Computed values

Calculations on La3Zn2Ga3 (Cmcm) with r²SCAN yield an interband ε2 (0.5 eV) of 57, an interband ε2 (0.75 eV) of 44, an interband ε2 (1 eV) of 35, an interband ε2 (1.25 eV) of 33, an interband ε2 (1.5 eV) of 29 and an interband ε2 (2 eV) of 26.
With r²SCAN, we obtain for hexagonal Ni$_{3}$MgCaB (P6/mmm) an interband ε2 (0.5 eV) of 36, an interband ε2 (0.75 eV) of 40, an interband ε2 (1 eV) of 35, an interband ε2 (1.25 eV) of 27, an interband ε2 (1.5 eV) of 22 and an interband ε2 (2 eV) of 17.
With r²SCAN, we obtain for tetragonal Ga$_{6}$Au$_{2}$Ba (P4/mmm) an interband ε2 (3 eV) of 14 and an interband ε2 (5 eV) of 3.7.
Calculations on rhombohedral Al$_{2}$Fe$_{3}$V$_{3}$ (R3m) with r²SCAN yield an interband ε2 (0.5 eV) of 3.4, an interband ε2 (0.75 eV) of 22, an interband ε2 (1 eV) of 34, an interband ε2 (1.25 eV) of 32, an interband ε2 (1.5 eV) of 38 and an interband ε2 (2 eV) of 41.
With r²SCAN, we obtain for trigonal NbTa$_{3}$C$_{2}$As$_{2}$ (P3m1) an interband ε2 (3 eV) of 14 and an interband ε2 (5 eV) of 12.
With r²SCAN, we obtain for tetragonal PtCaAs (I4$_{1}$md) an interband ε2 (3 eV) of 7.9 and an interband ε2 (5 eV) of 5.7.
With r2SCAN+rVV10, we obtain for La2SnAs4 (P-4m2) an interband ε2 (0.5 eV) of 75, an interband ε2 (0.75 eV) of 48, an interband ε2 (1 eV) of 18, an interband ε2 (1.25 eV) of 13, an interband ε2 (1.5 eV) of 9.4 and an interband ε2 (2 eV) of 7.9.
With r²SCAN, we obtain for tetragonal CuDySb$_{2}$ (P4/nmm) an interband ε2 (0.5 eV) of 21, an interband ε2 (0.75 eV) of 19, an interband ε2 (1 eV) of 17, an interband ε2 (1.25 eV) of 15, an interband ε2 (1.5 eV) of 16 and an interband ε2 (2 eV) of 16.